Calculated properties

compound & symmetry & theory & result \\
\hline
CaFeRuGe2 & I-4m2 & r²SCAN & Ge 4p orbital occupancy per atom 3.2; occupied Ge 4p band center relative to the Fermi level -3.41 eV \\
GeMg2P4Sn & I-4, tetragonal & r²SCAN & Sn 5s orbital occupancy per atom 1.2; occupied Sn 5s band center relative to the valence band maximum -7.94 eV; Sn 5p orbital occupancy per atom 2.2; Ge 4s orbital occupancy per atom 1.2; occupied Ge 4s band center relative to the valence band maximum -9.61 eV; Ge 4p orbital occupancy per atom 2.4 \\
As4BrFrO6 & P6/mmm, hexagonal & r2SCAN+rVV10 & Br 4p orbital occupancy per atom 5.6; occupied Br 4p band center relative to the valence band maximum -1.15 eV \\
CaTeO3·H2O & P21/c & r2SCAN+rVV10 & H 1s orbital occupancy per atom 0.4; occupied H 1s band center relative to the valence band maximum -6.85 eV; Te 5s orbital occupancy per atom 1.3; occupied Te 5s band center relative to the valence band maximum -7.63 eV; Te 5p orbital occupancy per atom 2.0; occupied Te 5p band center relative to the valence band maximum -3.70 eV \\
CoGa4Ni2Sc & R-3m, rhombohedral & r²SCAN & Sc 3d orbital occupancy per atom 1.9; occupied Sc 3d band center relative to the Fermi level -1.82 eV; Co 3d orbital occupancy per atom 7.9; occupied Co 3d band center relative to the Fermi level -2.20 eV; Ni 3d orbital occupancy per atom 8.9; occupied Ni 3d band center relative to the Fermi level -2.17 eV \\
Br10FeLa6 & P4_1, tetragonal & r2SCAN+rVV10 & Br 4p orbital occupancy per atom 5.3; occupied Br 4p band center relative to the valence band maximum -4.85 eV \\
C8H19N3O2SSn2 & P-1 & r2SCAN+rVV10 & N 2p orbital occupancy per atom 3.3; occupied N 2p band center relative to the valence band maximum -5.39 eV; H 1s orbital occupancy per atom 0.6; occupied H 1s band center relative to the valence band maximum -5.42 eV; Sn 5s orbital occupancy per atom 0.9; occupied Sn 5s band center relative to the valence band maximum -7.11 eV \\
Cr2MgO16P4Sb2 & P-1, triclinic & r2SCAN+U & Cr 3d orbital occupancy per atom 4.4; occupied Cr 3d band center relative to the valence band maximum -1.20 eV; Sb 5s orbital occupancy per atom 1.7; occupied Sb 5s band center relative to the valence band maximum -7.51 eV; Sb 5p orbital occupancy per atom 1.4; occupied Sb 5p band center relative to the valence band maximum -6.03 eV \\
argyrodite (Ag8GeS6) & - & r²SCAN & Ag 4d orbital occupancy per atom 9.8; occupied Ag 4d band center relative to the valence band maximum -3.42 eV; Ge 4s orbital occupancy per atom 1.2; occupied Ge 4s band center relative to the valence band maximum -10.54 eV; Ge 4p orbital occupancy per atom 2.2; S 3p orbital occupancy per atom 4.8 \\
Se2SnTa & C2, monoclinic & r²SCAN & Sn 5s orbital occupancy per atom 1.7; occupied Sn 5s band center relative to the Fermi level -6.67 eV; Sn 5p orbital occupancy per atom 2.1; occupied Sn 5p band center relative to the Fermi level -2.94 eV; Ta 5d orbital occupancy per atom 4.0; occupied Ta 5d band center relative to the Fermi level -2.99 eV \\
Mg14HfSb & Amm2 & r²SCAN & Hf 5d orbital occupancy per atom 3.8; occupied Hf 5d band center relative to the Fermi level -1.56 eV; Sb 5s orbital occupancy per atom 1.8; occupied Sb 5s band center relative to the Fermi level -10.13 eV; Sb 5p orbital occupancy per atom 4.4; occupied Sb 5p band center relative to the Fermi level -3.74 eV \\
AgCrF4 & P21/c & r2SCAN+U & Ag 4d orbital occupancy per atom 9.9; occupied Ag 4d band center relative to the valence band maximum -1.29 eV; Cr 3d orbital occupancy per atom 3.8; occupied Cr 3d band center relative to the valence band maximum -3.24 eV; F 2p orbital occupancy per atom 5.6; occupied F 2p band center relative to the valence band maximum -4.89 eV \\
CoNiScSn & F-43m, cubic & r²SCAN & Sn 5s orbital occupancy per atom 1.4; occupied Sn 5s band center relative to the Fermi level -8.76 eV; Sn 5p orbital occupancy per atom 3.3; occupied Sn 5p band center relative to the Fermi level -3.85 eV \\
H2HfO6P2 & P-3m1, trigonal & r2SCAN+rVV10 & O 2p orbital occupancy per atom 5.0; occupied O 2p band center relative to the valence band maximum -2.76 eV \\
C3In2N3Zr8 & P-3m1, trigonal & r²SCAN & Zr 4d orbital occupancy per atom 2.7; occupied Zr 4d band center relative to the Fermi level -3.18 eV; In 5s orbital occupancy per atom 1.2; occupied In 5s band center relative to the Fermi level -5.46 eV; In 5p orbital occupancy per atom 2.2; occupied In 5p band center relative to the Fermi level -2.50 eV \\
C10H14Cu2N4O8 & P-1 & r2SCAN+rVV10 & Cu 3d orbital occupancy per atom 9.2; occupied Cu 3d band center relative to the valence band maximum -2.08 eV; C 2p orbital occupancy per atom 2.5; occupied C 2p band center relative to the valence band maximum -5.32 eV; O 2p orbital occupancy per atom 4.9; occupied O 2p band center relative to the valence band maximum -3.88 eV \\
Cs2MnO12P4 & P2_1/c, monoclinic & r2SCAN+U & Cs 5p orbital occupancy per atom 6.0; occupied Cs 5p band center relative to the valence band maximum -6.62 eV; Mn 3d orbital occupancy per atom 5.1; occupied Mn 3d band center relative to the valence band maximum -1.54 eV; P 3p orbital occupancy per atom 1.1; occupied P 3p band center relative to the valence band maximum -6.39 eV \\
B7Cr3FO13 & F-43c, cubic & r2SCAN+U & Cr 3d orbital occupancy per atom 4.4; occupied Cr 3d band center relative to the valence band maximum -1.21 eV; B 2p orbital occupancy per atom 1.1; occupied B 2p band center relative to the valence band maximum -8.02 eV; O 2p orbital occupancy per atom 4.9; occupied O 2p band center relative to the valence band maximum -5.88 eV \\
Li4Te8UY3 & R-3m, rhombohedral & r2SCAN+rVV10 & Y 4d orbital occupancy per atom 1.8; U 6d orbital occupancy per atom 2.1; U 5f orbital occupancy per atom 3.2; occupied U 5f band center relative to the valence band maximum -0.14 eV; Te 5s orbital occupancy per atom 1.7; occupied Te 5s band center relative to the valence band maximum -11.37 eV \\
K2FeF6 & C2/m & r2SCAN+U & K 3p orbital occupancy per atom 6.0; occupied K 3p band center relative to the valence band maximum -10.32 eV; Fe 3d orbital occupancy per atom 5.4; occupied Fe 3d band center relative to the valence band maximum -5.89 eV; F 2p orbital occupancy per atom 5.6; occupied F 2p band center relative to the valence band maximum -2.59 eV \\
MoSSe & P-3m1, trigonal & r2SCAN+rVV10 & Mo 4d orbital occupancy per atom 5.2; occupied Mo 4d band center relative to the valence band maximum -3.49 eV; Se 4p orbital occupancy per atom 4.2; occupied Se 4p band center relative to the valence band maximum -3.88 eV; S 3p orbital occupancy per atom 4.3; occupied S 3p band center relative to the valence band maximum -3.92 eV \\
IrLa2Mg4Ni & Amm2, orthorhombic & r²SCAN & Ir 5d orbital occupancy per atom 8.5; occupied Ir 5d band center relative to the Fermi level -2.36 eV \\
FeHf5Te3 & Pnma, orthorhombic & r²SCAN & Te 5p orbital occupancy per atom 4.3; occupied Te 5p band center relative to the Fermi level -3.68 eV \\
1H-AlCaSi & - & r²SCAN & Al 3p orbital occupancy per atom 2.6; occupied Al 3p band center relative to the Fermi level -3.49 eV; Si 3p orbital occupancy per atom 3.5; occupied Si 3p band center relative to the Fermi level -3.16 eV \\
AsS4Y & P-1, triclinic & r2SCAN+rVV10 & Y 4d orbital occupancy per atom 1.7; As 4s orbital occupancy per atom 1.4; occupied As 4s band center relative to the valence band maximum -12.83 eV; As 4p orbital occupancy per atom 2.7; S 3p orbital occupancy per atom 4.5; occupied S 3p band center relative to the valence band maximum -2.07 eV \\
Ba2O6SnV & I4/mmm, tetragonal & r2SCAN+U & V 3d orbital occupancy per atom 2.9; occupied V 3d band center relative to the valence band maximum -3.39 eV; O 2p orbital occupancy per atom 5.1; occupied O 2p band center relative to the valence band maximum -2.98 eV \\
CaF4V & C2/c, monoclinic & r2SCAN+U & V 3d orbital occupancy per atom 3.4; occupied V 3d band center relative to the valence band maximum -0.85 eV; F 2p orbital occupancy per atom 5.7; occupied F 2p band center relative to the valence band maximum -6.17 eV \\
KBiP2S7 & P21/c & r2SCAN+rVV10 & S 3p orbital occupancy per atom 4.6; occupied S 3p band center relative to the valence band maximum -2.14 eV \\
Ga12PdPr2 & P4/nbm, tetragonal & r²SCAN & Ga 4p orbital occupancy per atom 2.0; occupied Ga 4p band center relative to the Fermi level -3.68 eV \\
Al2GaSrZn & I4mm, tetragonal & r²SCAN & Al 3p orbital occupancy per atom 2.5; occupied Al 3p band center relative to the Fermi level -3.25 eV \\
Ba2In12Pd7 & P-6, hexagonal & r²SCAN & Ba 5p orbital occupancy per atom 5.9; occupied Ba 5p band center relative to the Fermi level -13.64 eV; Pd 4d orbital occupancy per atom 9.4; occupied Pd 4d band center relative to the Fermi level -3.18 eV; In 5s orbital occupancy per atom 1.1; occupied In 5s band center relative to the Fermi level -5.64 eV \\
SnVZr & P4/nmm, tetragonal & r²SCAN & Zr 4d orbital occupancy per atom 3.1; occupied Zr 4d band center relative to the Fermi level -1.64 eV; V 3d orbital occupancy per atom 3.9; occupied V 3d band center relative to the Fermi level -1.41 eV; Sn 5s orbital occupancy per atom 1.3; occupied Sn 5s band center relative to the Fermi level -8.08 eV \\